First-principles data

[r²SCAN] C2 Ga1 Hf4 [Cmcm], (130) slab: hydrogen adsorption energy calculated with the r²SCAN functional = -1.381 eV
[r²SCAN] Ca2Mn2Ni15 [R-3m], (10-11) surface: hydrogen adsorption energy calculated with the r²SCAN functional = -0.76 eV, adsorption energy of CO calculated with the r²SCAN functional = -2.414 eV, atomic hydrogen adsorption energy minus CO adsorption energy from the r²SCAN meta-GGA = 1.66 eV
[r²SCAN] Mn4 Ni15 Sb1 [P4/mmm], (001) slab: hydrogen adsorption energy calculated with the r²SCAN functional = -0.43 eV, oxygen adsorption energy calculated with the r²SCAN functional = 0.77 eV, E_ads(H) − E_ads(O) (r2SCAN) = -1.20 eV
[r²SCAN] Co5 Fe1 Mn6 [Immm], (001) slab: hydrogen adsorption energy calculated with the r²SCAN functional = -0.95 eV, sulfur adsorption energy calculated with the r²SCAN functional = -2.72 eV, E_ads(H) − E_ads(S) (r2SCAN) = 1.77 eV
[r²SCAN] Ge5 Te6 [R3̄m], (0001) slab: hydrogen adsorption energy calculated with the r²SCAN functional = 0.37 eV
[r²SCAN] Y3N2 [R-3m], (0001) surface: hydrogen adsorption energy calculated with the r²SCAN functional = -1.43 eV, nitrogen adsorption energy calculated with the r²SCAN functional = -2.15 eV, E_ads(H) − E_ads(N) (r2SCAN) = 0.716 eV
[r²SCAN] C5 Nb1 Ta2 Ti2 [R3m], (101̄10) slab: hydrogen adsorption energy calculated with the r²SCAN functional = -0.29 eV, chlorine adsorption energy calculated with the r²SCAN functional = -1.57 eV, E_ads(H) − E_ads(Cl) (r2SCAN) = 1.28 eV
[r²SCAN] Co5 Mg1 Sc12 [Immm], (010) slab: hydrogen adsorption energy calculated with the r²SCAN functional = -1.08 eV, adsorption energy of CH₃ calculated with the r²SCAN functional = -0.41 eV, atomic hydrogen adsorption energy minus CH₃ adsorption energy from the r²SCAN meta-GGA = -0.67 eV
[r²SCAN] BiCu3Ni4O12 [Im-3], (100) surface, slab: large: hydrogen adsorption energy calculated with the r²SCAN functional = -2.36 eV
[r²SCAN] Al3 Cu2 Tb1 [P6/mmm], (101̄0) slab: hydrogen adsorption energy calculated with the r²SCAN functional = -0.634 eV, adsorption energy of CO calculated with the r²SCAN functional = -1.36 eV, atomic hydrogen adsorption energy minus CO adsorption energy from the r²SCAN meta-GGA = 0.72 eV